Cu4CdHgBr8 (Amm2)
functional: DFT-r2SCAN
reflectance R at λ = 589 nm: 12.49 %
n(589 nm): 1.958
k (589 nm): 0.448
n(193 nm): 1.964
k (193 nm): 0.572

Kr (Im-3m)
functional: MS1
remark: doubtful: it includes the strain energy of another functional's geometry
total energy relative to the hexagonal close-packed (A3) phase: 2.96 meV atom⁻¹

Nb3CrAl2B2 (P3m1)
functional: TPSS
ΔE_f: -0.31 eV/atom

SnPt2Se6 (C2/m), ε_[010] = -0.5%, uniaxial
functional: DFT (LDA)
calculated min. direct gap: 0.982 eV

BaGa2GeO6 (R3), R3 order with 67% unlike pairs
functional: TM
remark: doubtful: it includes the strain energy of another functional's geometry
relative energy vs. the R-3 ordering with 67% heteroatomic pairs: 5.411 meV atom⁻¹

SnTeS4 (P2/m), under +3% shear between [100] and [010]
functional: GW (G0W0@r2SCAN)
calculated min. direct gap: 1.808 eV

CaSbAsO6 (P312)
functional: DFT-PBEsol
remark: without LO-TO splitting
highest-frequency Γ mode without LO–TO splitting: 686 cm⁻¹

β-Y2Si2O7 (C2/m)
functional: HSE03
calculated min. direct gap: 6.325 eV

MoPt5 (P-62m)
functional: EAM (force field)
volume: 15.4 A^3/atom

Rh3Au5 (I-4m2)
functional: WC
remark: doubtful: it includes the strain energy of another functional's geometry
ΔE_f: 0.19 eV/atom

Au2Pt7 (P-31m), keeping the Ru2Pt7 lattice
functional: DFT-r2SCAN
electronic DOS in a window of about ±0.2 eV centered on the Fermi energy: 1.178 states/eV per atom
Hill shear modulus: 69.21 GPa
E_Hill: 193.9 GPa
elastic constant C11: 434.0 GPa
elastic constant C12: 265.5 GPa
elastic constant C13: 268.4 GPa

LuAu2 (P6/mmm), ε_[0001] = +2.4%, uniaxial
functional: OFR2
volume: 20.4 A^3/atom

In12C2P3N (P1), +2.4% biaxial strain parallel to (001)
functional: DFT-HSE06
volume: 21.0 A^3/atom

β-CuCNS (R3m), ε_[11-20] = -0.8%, uniaxial
functional: DFT-r2SCAN
directionally averaged hole effective mass (harmonic mean): 0.704 m0
energy difference ΔE with respect to the unstrained lattice: 0.173 meV atom⁻¹
uniaxial stress (tension positive): -0.286 GPa

Hg2Cd6S7Se (P3m1), +1% biaxial strain parallel to (11-20)
functional: DFT-r2SCAN
energy difference ΔE with respect to the unstrained lattice: 1.101 meV atom⁻¹
mean in-plane stress (negative in compression): 0.778 GPa

Cs2K2ZnBi2 (R-3m)
functional: PET-OMat-S (machine-learned potential)
ΔE_f: -0.36 eV/atom

SeO2 (Pmc21), -1% biaxial strain parallel to (010)
functional: HSE06+BSE
E_b (lowest direct exciton): 1.271 eV
spectral position of the lowest-energy bright exciton: 4.286 eV
absorption edge at α = 10 μm⁻¹: 4.113 eV
reflectance R at λ = 589 nm: 13.21 %
n(589 nm): 2.142
lab value: unstrained SeO2 (P42/mbc): refractive index 1.76 (at 589 nm)

ScRuZn5 (P4/mmm), -2.4% biaxial strain parallel to (001)
functional: r2SCAN+D3(BJ)-ATM
calculated band gap: 0.00 eV

Ba2Ag2ZrSe4S (Cm)
functional: MS0
electron effective mass m*: 0.53 m0

HfTi3O8 (Cm), +2% biaxial strain in the (100) plane
functional: GW (G0W0@PBE)
calculated band gap: 3.72 eV

NdZnAl (P-62m)
functional: DFT-PBEsol
volume: 20.7 A^3/atom

Sc6MgZnO2 (Fm-3m), +1.6% biaxial strain parallel to (110)
functional: PET-OMat-S (machine-learned potential)
volume: 17.9 A^3/atom

CoNi6Sb (P4/mmm), -0.5% biaxial strain in the (110) plane
functional: DFT-r2SCAN
electronic DOS in a window of about ±0.2 eV centered on the Fermi energy: 0.920 states/eV per atom
spin polarization near the Fermi level: -65.63 %
largest local magnetic moment (spin contribution): 2.076 μ_B
energy difference ΔE with respect to the unstrained lattice: 0.697 meV atom⁻¹
mean in-plane stress (negative in compression): -1.690 GPa

Ti2Se3 (R-3m), +1% uniaxial strain along [11-20]
functional: r2SCAN+rVV10
electronic DOS in a window of about ±0.2 eV centered on the Fermi energy: 0.770 states/eV per atom
energy difference ΔE with respect to the unstrained lattice: 0.579 meV atom⁻¹
uniaxial stress (tension positive): 1.082 GPa

SrMn2F6 (P-31m)
functional: DFT (LDA)
magnetization M: 1.11 μ_B/atom

C7H4F2Se (P21/m), under an applied pressure of 1 GPa
functional: HISS+SOC
electron effective mass m*: 1.30 m0

CsCdH3 (Pm-3m)
functional: LAK
electronic DOS in a window of about ±0.2 eV centered on the Fermi energy: 0.043 states/eV per atom

SnSiO3 (Cmcm)
functional: DFT-PBEsol
remark: doubtful: the gap is so narrow that the bands may be crossed or inverted
calculated band gap: 0.05 eV

NbRuIr2 (P4/mmm)
functional: PBEsol+DMFT
calculated band gap: 0.00 eV

V5Se2S2 (C2/m), (001) plane strained biaxially by +3.6%, remaining dimensions unchanged
functional: HSE12s
electronic DOS in a window of about ±0.2 eV centered on the Fermi energy: 0.418 states/eV per atom
energy difference ΔE with respect to the unstrained lattice: 35.06 meV atom⁻¹
mean in-plane stress (negative in compression): 9.712 GPa

Ta5Se4 (I4/m)
functional: DFT-r2SCAN
volume: 18.5 A^3/atom

ZrCo3 (Pm-3m)
functional: DFT-PBEsol
electronic DOS in a window of about ±0.2 eV centered on the Fermi energy: 1.233 states/eV per atom
mean Fermi speed: 2.482 10⁵ m/s
spin polarization near the Fermi level: -68.60 %
Hill shear modulus: 76.65 GPa
E_Hill: 203.2 GPa
elastic constant C11: 258.2 GPa